Computed values

SG4 predicts that Al4As3Sb (P3m1) has a frequency of the lowest Γ-point optical mode (negative values denote imaginary frequencies) of 41.33 cm^-1.